First-principles data

Crystal; Symmetry; Functional; Remark; Magnetization M [μ_B/atom]
LiMn2Ge; No. 216; GGA-PBE; -; 0.2
NaTiSe2; No. 166; r2SCAN+rVV10; the magnetic order is undecided; 0.0
Sc3Hg4C; No. 166; r²SCAN; -; 0.0
TaCo2Ir; No. 139; r²SCAN; -; 0.0
VP2O7; No. 4; GGA-PBE; -; 0.1
Tl2Bi5O12; No. 2; r²SCAN; -; 0.1
Ag3AuTe2; P-1; r2SCAN+rVV10; -; 0.0
W5BP3; No. 193; GGA-PBE; -; 0.0
BiSnBr2; No. 164; r2SCAN+rVV10; -; 0.0
Mn3Ta6O11; No. 164; r2SCAN+U; -; 0.0
NbS2Cl2; No. 12; r²SCAN; -; 0.0
DyRh4Tl3; No. 229; r²SCAN; "4f moments left out; the magnetic order is undecided"; 0.1